Calculated properties

Q: What does vdW-DF-cx give for zinc-blende SnC (F-43m)?
A: The mean electron mass is 0.07 electron masses.

Measurements on unstrained ZnSe (zincblende, F-43m) find an electron mass of 0.145 m_e (300 K).
Task: estimate the PBE result for zincblende zinc monoselenide (uniaxial strain ε = -2% along [001]).
Answer: mean electron mass 0.09 electron masses

As measured, unstrained CdTe (F-43m) has an electron mass of 0.096 m_e (298 K, density-of-states).
Task: estimate the LDA result for zincblende cadmium(II) telluride (biaxially strained by +1.5% in the (001) plane).
Answer: mean electron mass 0.05 electron masses

Q: What does PBE give for Au2S (digold sulfide) (Pn-3m, No. 224) (1 GPa)?
A: The mean electron mass is 0.45 electron masses.

Measurements on SiC (zincblende, F-43m) at ambient pressure find an electron mass of 0.31 m_e.
Q: What does GLLB-SC give for 3C-carborundum (F-43m, No. 216) (3 GPa)?
A: The mean electron mass is 0.30 electron masses.

Q: What does SCAN give for MgO2Zn (P-4m2, No. 115) (biaxially strained by -2% in the (100) plane)?
A: The mean electron mass is 0.29 electron masses.

Q: What does PBEsol give for BiLi2Na (Fm-3m, No. 225)?
A: The mean electron mass is 0.25 electron masses.

Task: estimate the PBE+D3 result for antifluorite Rb2Se (Fm-3m) (at 0.5 GPa).
Answer: mean electron mass 0.31 electron masses